Within r2SCAN meta-GGA, SrAcON in P4/mmm is found to have a ΔE(VB1–VB2) of 0.00 eV.
Within r²SCAN+rVV10, C13H7F4N in P21 is found to have a ΔE(VB1–VB2) of 0.00 eV.
C9H12N2O4 in P21 was studied in r²SCAN+rVV10, where its ΔE(VB1–VB2) equals 0.00 eV.
Within r²SCAN+rVV10, K4OBrCl in Cmcm is found to have a ΔE(VB1–VB2) of 0.00 eV.
Within r2SCAN meta-GGA, Zn2PaNpO8 in C2/m is found to have a ΔE(VB1–VB2) of 0.16 eV.
Within r²SCAN+rVV10, C4H8ErNO8 in P21 is found to have a ΔE(VB1–VB2) of 0.00 eV.
Within r²SCAN+rVV10, Na2SnSiS4 in Pmn21 is found to have a ΔE(VB1–VB2) of 0.00 eV.
Tl4TeCl2 in I-42d was studied in r²SCAN+rVV10, where its ΔE(VB1–VB2) equals 0.00 eV.
RbPH in P1 was studied in r²SCAN+rVV10, where its ΔE(VB1–VB2) equals 0.27 eV.
K3InCl6 in P21/c was studied in r²SCAN+rVV10, where its ΔE(VB1–VB2) equals 0.00 eV.
Mg(NO3)2·6H2O in P21/c was studied in r²SCAN+rVV10, where its ΔE(VB1–VB2) equals 0.00 eV.
K2Ca2(CO3)3 in R3 was studied in r2SCAN meta-GGA, where its ΔE(VB1–VB2) equals 0.01 eV.
Within r2SCAN meta-GGA, tetragonal NaNbO3 in P4/mbm is found to have a ΔE(VB1–VB2) of 0.00 eV.
Within r²SCAN+rVV10, SrSn2Br6·5H2O in C2/c is found to have a ΔE(VB1–VB2) of 0.00 eV.
Within r2SCAN meta-GGA, HfH2Se in R3m is found to have a ΔE(VB1–VB2) of 1.49 eV.
InNb3O9 in P21 was studied in r2SCAN meta-GGA, where its ΔE(VB1–VB2) equals 0.00 eV.